Calculated properties

## rhombohedral Ga2Zn15Y2 (space group R-3m, rhombohedral)
a learned potential, on slabs that it relaxed and DFT didn't results
mean surface energy γ of the equilibrium morphology (slabs relaxed by ML force field, not by DFT): 1.27 J m-2
surface area share of the dominant form in the equilibrium morphology (slabs relaxed by ML potential, not DFT): 20 %
equilibrium morphology flatness from MLFF-optimised slabs without DFT re-optimisation: 1
equilibrium morphology elongation (slabs optimised with an ML potential, not with DFT): 1.07
Wulff shape sphericity (MLIP-relaxed slabs, no DFT relaxation): 0.98

## hexagonal InSc2S (space group P63/mmc, hexagonal), face: (0 0 1)
a learned potential, on slabs that it relaxed and DFT didn't results
mean surface energy γ of the equilibrium morphology (slabs relaxed by ML force field, not by DFT): 1.25 J m-2
surface area share of the dominant form in the equilibrium morphology (slabs relaxed by ML potential, not DFT): 43 %
equilibrium morphology flatness from MLFF-optimised slabs without DFT re-optimisation: 1
equilibrium morphology elongation (slabs optimised with an ML potential, not with DFT): 1.44
Wulff shape sphericity (MLIP-relaxed slabs, no DFT relaxation): 0.93
area fraction of {001} facets in the Wulff shape (MLIP-relaxed slabs, no DFT relaxation): 3.1 %

## Sc3TeSe (space group P21/m)
a learned potential, on slabs that it relaxed and DFT didn't results
mean surface energy γ of the equilibrium morphology (slabs relaxed by ML force field, not by DFT): 0.98 J m-2
surface area share of the dominant form in the equilibrium morphology (slabs relaxed by ML potential, not DFT): 18 %
equilibrium morphology flatness from MLFF-optimised slabs without DFT re-optimisation: 1.061
equilibrium morphology elongation (slabs optimised with an ML potential, not with DFT): 1.08
Wulff shape sphericity (MLIP-relaxed slabs, no DFT relaxation): 0.95

## orthorhombic RhTaSi (space group Pnma, orthorhombic)
a learned potential, on slabs that it relaxed and DFT didn't results
mean surface energy γ of the equilibrium morphology (slabs relaxed by ML force field, not by DFT): 2.98 J m-2
surface area share of the dominant form in the equilibrium morphology (slabs relaxed by ML potential, not DFT): 37 %
equilibrium morphology flatness from MLFF-optimised slabs without DFT re-optimisation: 1.03
equilibrium morphology elongation (slabs optimised with an ML potential, not with DFT): 1.01
Wulff shape sphericity (MLIP-relaxed slabs, no DFT relaxation): 0.96